First-principles data

- RbZn3ScS5 [R3m], pair: Sc Zn: a learned potential lowest two-atom swap energy from a machine-learned potential 2.07 eV, relative energy of the lowest alternative ordering in a small cell (MLIP) 370 meV per atom
- monoclinic CoFe3O6 (cobalt iron oxide) [C2], pair: Co Fe: a learned potential lowest two-atom swap energy from a machine-learned potential -0.27 eV, relative energy of the lowest alternative ordering in a small cell (MLIP) -19 meV per atom
- tetragonal LiSrN (lithium strontium nitride) [P42/mmc], pair: Li Sr: a learned potential lowest two-atom swap energy from a machine-learned potential 2.76 eV
- trigonal Sc2Ti2B5C [P-3m1], pair: Sc Ti: a learned potential lowest two-atom swap energy from a machine-learned potential 0.09 eV, relative energy of the lowest alternative ordering in a small cell (MLIP) 1 meV per atom